First-principles data

According to AM05, moissanite-6H (SiC) (relaxed at 12 GPa from form 2 of P63mc) has an enthalpy difference with respect to form 1 of the P63mc structure of -0.240 meV atom⁻¹.